Calculated properties

Compound	Symmetry	System	Functional	Remark	D(E) averaged from about 0.4 eV below to about 0.4 eV above E$_F$ [states/eV per atom]
PtPd$_3$Ga$_4$	R3, rhombohedral	point defect In$_{Ga}$ (next to 6 Ga, 6 Pd and 1 Pt), on 1 of 16 sublattice sites	PBEsol	-	0.264
AuCu$_4$Si	C2/m, monoclinic	neutral point defect V$_{Si}$, supercell of 24 atoms	r2SCAN	doubtful	0.283